Computed values

Compound, Space group, Case, Method, Remark, Calculated E_g [eV]
Cd3Zn2Te4Se, Cm, at 1.5 GPa, revM06, -, 3.02
POF, P2₁, "+3.6% [001] uniaxial strain, lateral dimensions fixed", HSE06+D3, -, 5.44
Nb3GeN, Cmcm, on the lattice of V3GeN, GGA-PBEsol, -, 0.00
MgCdHg₂Se₄, I4̄2m, -, HSE06, -, 1.11
InGa₃P₂Sb₂, Cmm2, uniaxial strain ε = -1.5% along [100], B3PW91, -, 0.76
CoPd₄Zn, P4/mmm, -, HISS, -, 0.00
PbHg₄S₅, I4̄m2, -, SCAN, -, 0.33
Mn2FeZn3, P4/mmm, -, GGA-PBEsol, not the ground state, 0.00
AgLiCdSiS₄, I4̄, -, GW (G0W0@HSE06), -, 3.39
ordered Mg₀.₁₂₅Cd₀.₈₇₅O, Cm, -, GGA-PBEsol, doubtful: the gap is so narrow that the bands may be crossed or inverted, 0.06
VFe₃, Pm3̄n, -, HSE06, doubtful, 0.00
Ta₂Sn₂S₇Se, P3m1, under an applied pressure of 1 GPa, HISS, -, 0.00
Cs₂TeO₂F₄, I4/mmm, under an applied pressure of 2 GPa, B3PW91, -, 5.62
C₈H₈Br₄, P2₁/c, under biaxial strain of +1.5% in the (001) plane, HSE06+D3, -, 4.58
BaCaMg₄As₄, Cmmm, -, HSE06, -, 1.00
Pb₅GeO₈, P1̄, under biaxial strain of +2% in the (001) plane, HSE06, -, 3.20